Simulation summary

We ran SOGGA on the (010) surface of Cd4HgS4Se (Cm) (8.3 Å film) and found that its ionisation energy is 5.7 eV. We ran r2SCAN+D3(BJ) on a neutral Al vacancy in a sheet of AlGeTe3 (40-atom cell) and found that its maximum atom-resolved spin moment is 0.211 μ_B. When AsPPu2 (P4/mmm) is calculated with PBEsol, the electronic density of states near the Fermi level (within about 0.4 eV) is 2.974 states/eV per atom, the degree of spin polarisation around EF is 95.83 %, the highest zone-center phonon frequency of the computed cell is 224.9 1/cm, the maximum atom-resolved spin moment is 4.599 μ_B and the alloy formation enthalpy from the Fm-3m parent compounds PuAs and PuP is 15.71 meV/atom. We ran PBEsol+DMFT on the (10-10) surface of SrNiO3 (P63mc) (9.3 Å film) and found that its calculated Eg is 1.9 eV. When Al3As3GaP (Amm2) is calculated with HISS, the calculated largest energy gap near the Fermi level is 2.309 eV and the calculated energy gap between occupied and unoccupied states is 2.309 eV. We ran PBEsol on substitutional Pb on the Au site (PbAu) (next to 9 Au and 3 Sn) in ζ′-Au5Sn (1 in 20) and found that its lattice parameter along the a axis is 5.242 angstrom, its c is 14.07 angstrom, its average distance from the impurity site to the 12 nearest atoms is 3.102 angstrom and its relative change in volume per atom is 4.080 %. We ran r2SCAN on a thin film exposing the (101) face of AuBi2Y (about 8 Å thick ({112} on the underlying tetragonal axes)) (remark: doubtful: this method may have relaxed the cell to another structure than the given one) and found that its WF is 4.0 eV. When a (110) slab of GaRuScZr (P4mm) (11.5 Å film) is calculated with rev-vdW-DF2 (remark: doubtful: it includes the strain energy of another functional's geometry), the surface energy per unit area is 1.9 J/m2. We ran PBEsol on a (001) slab of scheelite EuO4V (5.7 Å film) and found that its WF is 6.8 eV. We ran PBEsol on a thin film exposing the (11-20) face of Mn3N (about 8 Å thick, with Re for the outermost Mn) and found that its mean nearest-neighbour (NN) spacing is 2.036 angstrom, its vertical height h between the lowest and highest atoms is 6.753 angstrom and its minimum distance d_min from a substitution site to any atom in the rest of the slab is 1.999 angstrom. When AsNbO4 (P-1) is calculated with r2SCAN+D3(BJ)-ATM, the calculated direct band gap is 3.245 eV. We ran r2SCAN+SOC on Al3InSb4 (P1) and found that its calculated Eg is 1.1 eV. When Rh substituting for Mg in Mg2SiO4 (Fd-3m) (1 in 8) is calculated with HSE06, the substitutional energy is 5.2 eV. When a (001) slab of CoEuO3 (Pnma) (10.5 Å film) is calculated with PBEsol, the WF is 5.1 eV. We ran PET-OMat-S (machine-learned potential) on Ag2AsMn2S6 (C2/m) (remark: not the ground state) and found that its bulk modulus B is 39 GPa. When substitutional Pd on the Rh site (PdRh) in AgF4Rh (Cmmm) (12.5% Pd) is calculated with rVV10, the total magnetization of the cell is 0.957 μ_B and the maximum atom-resolved spin moment is 0.622 μ_B. We ran r2SCAN on a free-standing 2D crystal of HfPtSe3Te (Cm) (1 layer) (remark: doubtful) and found that its CBM depth below vacuum is 4.7 eV. We ran PBEsol on Ga4Rh5Ti (P4/mmm) and found that its V/N is 14 Å³/atom. When substitutional F on the O site (FO) (site 1 of 3) in NaH3N2C2O3 (P21/m) (1 in 12) is calculated with r2SCAN+D4, the substitutional energy is -0.2 eV. We ran HSE06 on Ti3W4 (R-3m) and found that its electronic density of states near the Fermi level (within about 0.2 eV) is 0.640 states/eV per atom. We ran SevenNet-l3i5 (machine-learned potential) on C3Hf4Lu2N3 (P2/m) and found that its E_f is -1.4 eV/atom. When the (101) surface of Nb4NiAs (P4/mcc) (5.8 Å film) is calculated with r2SCAN, the WF is 4.0 eV. When Ba4AsSe2 (Cmcm) is calculated with PBEsol, the V/N is 37 Å³/atom. We ran HSE06 on a neutral Rh antisite on the Ta site (RhTa) (next to 2 Rh and 12 Ta) in RhTa5 (Cmmm) (36-atom cell, Ta-rich) (remark: doubtful: it includes the strain energy of another functional's geometry) and found that its energy of formation is 1.1 eV. When a (001) slab of CdF6Zr (Fm-3m) (4.2 Å film) is calculated with HSE06, the mean nearest-neighbour (NN) spacing is 2.033 angstrom, the slab thickness d between the centres of the outermost atoms is 3.867 angstrom and the shortest interatomic distance is 1.933 angstrom. When Mg2NdSi2 (P4/mmm) is calculated with HSE06, the calculated Eg is 0.0 eV. When Ga2HfY2 (P4/mbm) is calculated with LDA (remark: doubtful: it includes the strain energy of another functional's geometry), the E_f is -0.5 eV/atom. When a (110) slab of GdPtSi (I41md) (7.2 Å film) is calculated with HISS, the electronic density of states near the Fermi level (within about 0.2 eV) is 0.394 states/eV per atom, the degree of spin polarisation around EF is 17.42 % and the maximum atom-resolved spin moment is 7.144 μ_B. We ran r2SCAN on Fe5Pt4Ni4 (P-1) and found that its electronic density of states near the Fermi level (within about 0.4 eV) is 0.751 states/eV per atom, its degree of spin polarisation around EF is -65.78 % and its maximum atom-resolved spin moment is 3.223 μ_B. When substitutional Ga on the Si site (GaSi) (site 5 of 5) in Ni3PtSi5 (P3m1) (1 in 20) is calculated with optB88-vdW (remark: doubtful: it includes the strain energy of another functional's geometry), the substitutional energy is 0.1 eV. When BaGe2Rh2 (I4/mmm) is calculated with BEEF-vdW (remark: doubtful: it includes the strain energy of another functional's geometry), the E_f is -0.7 eV/atom. When Al2As3In3P2 (Imm2) is calculated with r2SCAN, the electron effective mass is 0.09 m_0.